DFT results

transition-state theory on HSE06-D3(BJ)//r²SCAN+rVV10 run on amorphous SiO2 surface bearing 4.1 OH groups per nm², tricarbonyl(trimethylenemethane)ruthenium adsorbed on a full inhibitor layer of acetic acid (bound by AcOH + OH* → C2H3O2* + H2O; 3.4 per nm²), less one molecule per cell,, 1.45 nm² periodic slab model (remark: not checked against measurements; one patch of a glass that a learned potential made; the slab has a lower form; with estimated vibrations) finished: Arrhenius activation energy for molecular desorption (250 °C) = 0.54 eV, common logarithm of k_des in s⁻¹ for the molecularly adsorbed species leaving intact at 150 °C = 11.1, common logarithm of k_des in s⁻¹ for the molecularly adsorbed species leaving intact at 250 °C = 12.4
transition-state theory on rev-vdW-DF2//r²SCAN+rVV10 run on NH2/NH-terminated amorphous Si3N4 (4.3 NH2/nm², 4.3 NH/nm²), bis(ethylcyclopentadienyl)ruthenium adsorbed on a full inhibitor layer of acetylacetone (enol) (bound by Hacac + NH2* → C5H7O2* + NH3; 3.4 per nm²), 1.16 nm² periodic slab model (remark: not checked against measurements; one patch of a glass that a learned potential made; the slab has a lower form; with estimated vibrations) finished: Arrhenius activation energy for molecular desorption (250 °C) = 0.56 eV, common logarithm of k_des in s⁻¹ for the molecularly adsorbed species leaving intact at 150 °C = 11.6, common logarithm of k_des in s⁻¹ for the molecularly adsorbed species leaving intact at 250 °C = 12.9